First-principles data

fluorite plutonia, neutral O_i defect, calculated in a cell of 24 atoms by r2SCAN => total magnetic moment per cell 30 μB, highest spin magnetic moment among all atomic sites 4.143 μB
Pb2CoWO6 (C2/m), Cr substituting for Co, 1 in 4 by SOGGA (remark: not the ground state) => total magnetic moment per cell 11 μB, highest spin magnetic moment among all atomic sites 2.623 μB
LiLa2FeO6 (R-3), Bi_Fe defect, 1 out of 4 by vdW-DF-C09 (remark: not the ground state) => total magnetic moment per cell 9 μB, highest spin magnetic moment among all atomic sites 2.261 μB
FeNiSnO4 (Imma), neutral Ni_Sn defect, calculated in a cell of 28 atoms by HSE06 (remark: doubtful: the run may have ended in a false, metastable or unconverged electronic or spin state) => total magnetic moment per cell 12 μB
LiMnBO3 (P-6), Pb substituting for Li, 1 in 6 by r2SCAN (remark: not the ground state) => total magnetic moment per cell 29 μB, highest spin magnetic moment among all atomic sites 4.303 μB
CsH4MnO2F4 (C2/c), neutral F vacancy (site 2 of 2), 24-atom cell by SCAN+rVV10 => total magnetic moment per cell 9 μB, highest spin magnetic moment among all atomic sites 4.527 μB
NaMgAsO4 (I-4), Mo_As defect, 1 out of 5 by LDA => total magnetic moment per cell 0.926 μB, highest spin magnetic moment among all atomic sites 0.749 μB
Rb2PdSSe (Cmc21), neutral H_i defect, calculated in a cell of 30 atoms by SCAN+rVV10 => total magnetic moment per cell 1 μB, highest spin magnetic moment among all atomic sites 0.246 μB